DFT results

the strontium tin zirconium oxide Sr2SnZrO6 [P4/mmm] (at 12 GPa) was studied in PBEsol, where its change in volume equals -6.207 %.
Within PBE, ordered Hg0.5Zn0.5S [R3m] (at 2 GPa) is found to have a change in volume of -3.183 %.
GeMo3C3Sn [P3m1] (at 20 GPa) was studied in PBE, where its change in volume equals -11.51 %.
Ge2 Ni6 P1 [P-62m] (at 4 GPa) was studied in PBEsol, where its change in volume equals -1.891 %.
Within LDA, Co3Au3Sn2 [R3m] (at 4 GPa) is found to have a change in volume of -2.865 %.
D023 ZrAl3 [I4/mmm] (at 8 GPa) was studied in r²SCAN, where its change in volume equals -6.188 %.
Cd2CrO4 [I4/mmm] (at 10 GPa) was studied in PBE, where its change in volume equals -5.527 %.
Within PBEsol, one-dimensional long-period superstructure PdCu3 [P4/mmm] (at 3 GPa) is found to have a change in volume of -1.571 %.